{"compound": "gaseous TaH(SiH3NC(CH3)3)(N(CH3)2)3", "method": "ωB97X-D3(BJ)", "dipole moment [D]": 2.35}
{"compound": "gaseous LaOCl", "system": "name: chlorooxolanthanum", "method": "ωB97M-V without VV10//ωB97X-D3(BJ)", "dipole moment [D]": 8.08}
{"compound": "gaseous MoO2(acac)2", "system": "acac: acetylacetonato", "method": "PBE0-D3(BJ)", "dipole moment [D]": 6.68, "HOMO energy [eV]": -7.14, "computed HOMO-LUMO gap [eV]": 5.04, "zero-point energy [kJ/mol]": 611.2, "standard entropy at 298 K [J/(mol K)]": 602, "harmonic wavenumber of the strongest infrared band [cm-1]": 1581}
{"compound": "gaseous Ge(Me-amd)2", "system": "Me-amd: N,N'-dimethylacetamidinato", "method": "PBE0-D3(BJ)", "dipole moment [D]": 2.32, "HOMO energy [eV]": -5.43, "computed HOMO-LUMO gap [eV]": 5.15, "zero-point energy [kJ/mol]": 686.4, "standard entropy at 298 K [J/(mol K)]": 583, "harmonic wavenumber of the strongest infrared band [cm-1]": 1625}
{"compound": "gaseous Hf(vinyl)(OMe)3", "system": "name: trimethoxo(vinyl)hafnium", "method": "ωB97M-V without VV10//ωB97X-D3(BJ)", "dipole moment [D]": 1.92}
{"compound": "Xe + Cs system (two neutral atoms in free space)", "system": "for the lowest state found, signed by the polarity of the cesium end", "method": "scalar-relativistic r²SCAN", "dipole moment (3.75 Å apart) [D]": -1.82, "dipole moment (4 Å apart) [D]": -1.65}
{"compound": "gaseous AsH2(SH)", "system": "name: (sulfanyl)arsine", "method": "ωB97M-V without VV10//ωB97X-D3(BJ)", "dipole moment [D]": 1.06}
{"compound": "gaseous PdI", "method": "PBE0-D3(BJ)", "dipole moment [D]": 4.33, "HOMO energy [eV]": -6.69, "computed HOMO-LUMO gap [eV]": 2.45, "zero-point energy [kJ/mol]": 1.3, "standard entropy at 298 K [J/(mol K)]": 269, "harmonic wavenumber of the strongest infrared band [cm-1]": 214}
{"compound": "gaseous Cu(acac)2", "system": "from the crystal with space group P21/c, 2 formula units per primitive cell", "method": "rev-vdW-DF2", "dipole moment [D]": 0.01, "lowest harmonic wavenumber [cm-1]": 11, "mean Cu-O bond length [Å]": 1.928}
{"compound": "an isolated pair of neutral Tl and Bi atoms", "system": "lowest electronic state found, positive if the Bi end is positive", "method": "scalar-relativistic r²SCAN", "dipole moment (1.6 Å apart) [D]": -0.71, "dipole moment (1.8 Å apart) [D]": -1.09, "dipole moment (2 Å apart) [D]": -1.45, "dipole moment (2.2 Å apart) [D]": -0.59, "dipole moment (2.4 Å apart) [D]": -1.10, "dipole moment (2.6 Å apart) [D]": -1.68}
{"compound": "Cu + Sr system (two neutral atoms in free space)", "system": "for the lowest state found, signed by the polarity of the strontium end", "method": "scalar-relativistic r²SCAN", "dipole moment (1.2 Å apart) [D]": 6.09, "dipole moment (1.3 Å apart) [D]": 6.18, "dipole moment (1.4 Å apart) [D]": 6.22, "dipole moment (1.5 Å apart) [D]": 6.27, "dipole moment (1.6 Å apart) [D]": 6.35, "dipole moment (1.8 Å apart) [D]": 1.37}
{"compound": "gaseous WF6(NMe3)", "system": "name: hexafluoro(trimethylamine)tungsten", "method": "ωB97M-V without VV10//ωB97X-D3(BJ)", "dipole moment [D]": 5.83}